We ran binary-encounter-Bethe (BEB) theory on G0W0 levels//ωB97X-D3(BJ) on gaseous AlMe2(NHtBu) (name: (tert-butylamido)dimethylaluminium) (remark: not checked against measurements) and found that its Maxwellian electron-impact ionization rate coefficient at Te = 2 eV is 5.9e-16 m³/s, its Maxwellian electron-impact ionization rate coefficient at Te = 3 eV is 4.8e-15 m³/s, its Maxwellian electron-impact ionization rate coefficient at Te = 5 eV is 3.2e-14 m³/s and its Maxwellian electron-impact ionization rate coefficient at Te = 10 eV is 1.7e-13 m³/s.
When gaseous Zr(GeH3)(NMe2)3 (name: tris(dimethylamido)(germyl)zirconium) is calculated with binary-encounter-Bethe (BEB) theory on G0W0 levels//ωB97X-D3(BJ) (remark: not checked against measurements), the Maxwellian electron-impact ionization rate coefficient at Te = 2 eV is 1.8e-15 m³/s, the Maxwellian electron-impact ionization rate coefficient at Te = 3 eV is 1.1e-14 m³/s, the Maxwellian electron-impact ionization rate coefficient at Te = 5 eV is 6.2e-14 m³/s and the Maxwellian electron-impact ionization rate coefficient at Te = 10 eV is 2.8e-13 m³/s.
When gaseous IrS3 (name: iridium trisulfide) is calculated with binary-encounter-Bethe (BEB) theory on G0W0 levels//ωB97X-D3(BJ) (remark: not checked against measurements; spin-contaminated), the Maxwellian electron-impact ionization rate coefficient at Te = 2 eV is 7.3e-16 m³/s, the Maxwellian electron-impact ionization rate coefficient at Te = 3 eV is 5.4e-15 m³/s, the Maxwellian electron-impact ionization rate coefficient at Te = 5 eV is 3.1e-14 m³/s and the Maxwellian electron-impact ionization rate coefficient at Te = 10 eV is 1.4e-13 m³/s.
We ran binary-encounter-Bethe (BEB) theory on G0W0 levels//ωB97X-D3(BJ) on gaseous SiMe3(NEt2) (name: (diethylamino)trimethylsilane) (remark: not checked against measurements) and found that its Maxwellian electron-impact ionization rate coefficient at Te = 2 eV is 6.9e-16 m³/s, its Maxwellian electron-impact ionization rate coefficient at Te = 3 eV is 5.4e-15 m³/s, its Maxwellian electron-impact ionization rate coefficient at Te = 5 eV is 3.6e-14 m³/s and its Maxwellian electron-impact ionization rate coefficient at Te = 10 eV is 1.9e-13 m³/s.